Calculated properties

Compound	Symmetry	Method	vt (polycrystal) [km/s]	Elastic-constant Debye temperature TD [K]
PuZnGa	Imma	PET-OMat-S (machine-learned potential)	1.595	198.5
monoclinic Ge2S4Se4SiSn	P2, monoclinic	r²SCAN	1.908	210.0
K2TeI2Br2	Fmmm	r²SCAN	1.192	116.3
monoclinic GeMo2Si7V2	Cm, monoclinic	PET-OMat-S (machine-learned potential)	4.879	673.8